r2SCAN+U gives barium lanthanum cobalt oxide (Ba6La2Co4O15) (Cc) a mean atoms-in-molecules (AIM) basin volume for Ba of 23.4 Å^3, a mean atoms-in-molecules (AIM) basin volume for La of 17.5 Å^3, a mean atoms-in-molecules (AIM) basin volume for Co of 9.5 Å^3 and a mean atoms-in-molecules (AIM) basin volume for O of 14.5 Å^3.

r2SCAN gives copper oxysulfate (Pnnm) a linear pressure coefficient of Eg of 28.0 meV/GPa, a calculated volume deformation potential of the band gap aV of -1.55 eV, a calculated logarithmic volume derivative of the minimum direct bandgap of -1.74 eV, a log-log slope of magnetic moment versus volume of -0.08 and an incompressibility K of 55.2 GPa.

r2SCAN gives Ru2TiSi (P4/mmm) a nearest-neighbour Ru–Si distance of 2.58 Å and a nearest-neighbour Ru–Ti distance of 2.58 Å.

r2SCAN+rVV10 predicts that thallium manganese scandium telluride (TlMnScTe3) (Cmcm) has an electric field gradient Vzz at Tl of 2.71 ×10²¹ V/m², a quadrupole asymmetry parameter for thallium of 0.86, an electric field gradient Vzz at Mn of -2.01 ×10²¹ V/m², a quadrupole asymmetry parameter for manganese of 0.46, a Mn quadrupolar coupling constant CQ (absolute value) of 16.0 MHz and a highest nuclear quadrupole resonance frequency of manganese of 4.63 MHz.

r2SCAN+U+rVV10 shifted to the HSE06 gap gives Tl5CrBr8 (Cmmm) a refractive index for 589 nm light polarised parallel to the a-axis of 2.10, a refractive index n along [010] at λ = 589 nm of 2.10 and a n (E ∥ c, λ = 589 nm) of 2.16.

r2SCAN+rVV10 predicts that C10H4Br2O3 (P21/c) has an enthalpy of formation of -0.16 eV per atom.

r2SCAN+U gives FeGe2O8Pa (I-4m2) an abs(m_spin) on Fe (SOC) of 4.13 μ_B.

r2SCAN predicts that barium platinum germanide (Ba3PtGe3) (C2/m) has a Bader partial charge averaged over Ba sites of 1.18 e, a Bader partial charge averaged over Pt sites of -1.21 e and a Bader partial charge averaged over Ge sites of -0.77 e.

r2SCAN predicts that Sc3RuGa2AlGe2 (Amm2) has a L* value of 75, a CIELAB a* of 2, a CIELAB yellow-blue coordinate b* of -5 and a chroma (C*ab) of 6.

r2SCAN predicts that intermetallic YPt2In (P21/m) has a L* value of 80, a CIELAB a* of 0.00, a CIELAB yellow-blue coordinate b* of 3 and a chroma (C*ab) of 3.

r2SCAN predicts that intermetallic Y5Ru4Pt (P4/mmm) has a nearest-neighbour Y–Ru distance of 2.91 Å and a nearest-neighbour Y–Pt distance of 2.99 Å.

r2SCAN gives calcium palladium tin antimonide (Ca2Pd4Sn3Sb) (P-4m2) a maximum ρλ over the transport axes of 52.7 ×10⁻¹⁶ Ω m².